1. SiO$_{2}$/Si(001) stack (structure 3), O vacancy (charge 0; 5.6 Å into the amorphous SiO2 from the interface; nearest its centre are Si at 1.3 Å, Si at 1.3 Å and O at 2.3 Å) in a stack: PBEsol on HSE06 geometries (remark: atoms' shifts narrowly missed their lab check; one small model of the interface) defect-induced ΔE$_{B}$(Si 2p) (initial state, averaged over 2 atoms 1.3 Å from the defect center) -0.02 eV, defect-induced ΔE$_{B}$(O 1s) (initial state, averaged over 2 atoms 2.3 Å from the defect center) 0.15 eV, defect-induced initial-state O 1s core-level shift for one atom 2.4 Å from the defect center 0.10 eV, defect-induced ΔE$_{B}$(O 1s) (initial state, averaged over 3 atoms 2.5 Å from the defect center) 0.03 eV, defect-induced initial-state Si 2p core-level shift for one atom 3.7 Å from the defect center 0.16 eV, defect-induced initial-state O 1s core-level shift for one atom 3.7 Å from the defect center 0.05 eV